Calculated properties

According to DFT (PBE), CaCdSn2O6 in R3 has a heat of formation of -1.85 eV atom⁻¹.

At the DFT (PBE) level, CsSb2S4 in P-1 shows a heat of formation of -0.53 eV atom⁻¹.

At the DFT (PBEsol) level, Hf4Ni4PbSi3 in No. 215 shows a heat of formation of -0.70 eV atom⁻¹.

At the PET-MAD-S 1.6 (machine-learned potential) level, CsRbCaZnBr6 in No. 216 shows a heat of formation of -1.92 eV atom⁻¹.

At the r²SCAN+D3(BJ) level, KRb3Bi8 in P-4m2 (remark: doubtful: it includes the strain energy of another functional's geometry) shows a heat of formation of -0.36 eV atom⁻¹.

According to PET-OMat-S (machine-learned potential), OsCoSb4 in P2/m has a heat of formation of -0.07 eV atom⁻¹.

According to rev-vdW-DF2, WMoO6 in No. 31 has a heat of formation of -2.15 eV atom⁻¹.

At the SevenNet-l3i5+D3(BJ) (machine-learned potential) level, a nanosheet of WMoS2Se2 in No. 6 (number of layers: 1) shows a heat of formation of -0.70 eV atom⁻¹.

According to PET-OMat-S (machine-learned potential), Ca3SiGe5 in No. 146 has a heat of formation of -0.45 eV atom⁻¹.

According to rSCAN, InGaAlPAs2 in No. 6 (remark: doubtful: it includes the strain energy of another functional's geometry) has a heat of formation of -0.50 eV atom⁻¹.

At the PBE+D3(BJ) level, a nanosheet of Fe2STe in No. 11 (number of layers: 1) (remark: doubtful) shows a heat of formation of -0.19 eV atom⁻¹.

According to r2SCAN meta-GGA, Li2SeO4 (lithium selenate) in No. 63 has a heat of formation of -1.55 eV atom⁻¹. As measured, Li2SeO4 (R-3) has a formation enthalpy of -1127.7 kJ/mol (single crystal, 298.15 K, solution calorimetry).

At the DFT (PBE) level, GeC7 in No. 215 shows a heat of formation of 0.72 eV atom⁻¹.

According to SevenNet-0 (machine-learned potential), MnFeGaAs in No. 4 has a heat of formation of -0.14 eV atom⁻¹.

At the SCAN level, Ga4Sb3P in No. 215 (remark: doubtful: it includes the strain energy of another functional's geometry) shows a heat of formation of -0.17 eV atom⁻¹.

According to r2SCAN meta-GGA, WMo3S5Se3 in No. 6 (remark: doubtful: it includes the strain energy of another functional's geometry) has a heat of formation of -0.86 eV atom⁻¹.